{"formula": "Mg2BeCd3Te6", "sg": "P3m1", "xc": "PET-MAD-S 1.6 (machine-learned potential)", "remark": "without LO-TO splitting", "highest Γ-point phonon frequency [cm⁻¹]": 461}